Calculated properties

compound & symmetry & system & method & remark & result \\
\hline
Fm-3m Au(110) on Pbca ZnSb(001), fit 4 & - & - & r2SCAN+rVV10 & - & closest atomic contact across the interface 2.52 Å; interfacial dipole 0.517 eV \\
P42/mnm FeF2(110) on Pmn21 Cu2CdSiS4(110) & - & - & r2SCAN+rVV10 with HSE06 band edges & - & valence-band edge of FeF$_2$ above that of Cu$_2$CdSiS$_4$ -0.371 eV; conduction-band edge of FeF$_2$ above that of Cu$_2$CdSiS$_4$ 0.981 eV \\
Co(0001) bonded to SnO2-terminated BaSnO$_3$(001) & - & - & r2SCAN+rVV10 with HSE06 band edges & - & φ$_{Bn}$ -0.139 eV \\
film of C40 NbGe$_2$(0001) on orthorhombic RuGa$_2$(010) & - & - & r2SCAN+rVV10 & this method failed a lab check: work of separation & separation work 3.48 J/m² \\
I4/mmm NbPd3(001) on Pnma CaZrO3(010) & - & - & r2SCAN+rVV10 & this method failed a lab check: work of separation & separation work 2.73 J/m² \\
Cmcm Hf3AlN(001) on P-3m1 Cs2PtC2(10-10) & - & - & r2SCAN+rVV10 with HSE06 band edges & this method failed a lab check: a barrier's change between two metals on one substrate & φ$_{Bn}$ 0.0318 eV; φ$_{Bp}$ 1.48 eV \\
film of marcasite-type CuSe$_2$(010) on rhombohedral RbIO$_3$(11-20) & - & - & r2SCAN+rVV10 & - & closest atomic contact across the interface 2.28 Å; interfacial dipole 0.476 eV \\
Er2MgSi2 & P4/mbm & (301) surface & DFT (r2SCAN) & - & surface energy per unit area 1.48 J/m² \\
film of c-BN(110) on orthorhombic MoO$_3$(100) & - & - & r2SCAN+rVV10 & - & separation work 0.509 J/m²; closest atomic contact across the interface 1.57 Å; interfacial dipole 0.403 eV \\
film of cubic LuPd(100) on tetragonal Cu$_2$ZnGeSe$_4$(001) & - & - & r2SCAN+rVV10 & this method failed a lab check: work of separation & separation work 2.90 J/m² \\
monoclinic Zn$_2$Sn$_2$Sb$_3$N(31-1) surface & No. 5 & - & DFT (r2SCAN) & - & surface energy per unit area 0.43 J/m² \\
Al0.125Ga0.875Sb/AlSb on InAs(110) & - & - & HSE06+SOC & - & conduction-band edge of AlSb above that of Al$_{0.125}$Ga$_{0.875}$Sb 0.249 eV; valence-band edge of Al$_{0.125}$Ga$_{0.875}$Sb above that of AlSb 0.372 eV; calculated energy gap of Al$_{0.125}$Ga$_{0.875}$Sb 0.741 eV; calculated energy gap of AlSb 1.36 eV \\